Calculated properties

We ran r2SCAN on a K2CuP(110) slab in Cmcm and found that its E_surf is 0.41 J m-2.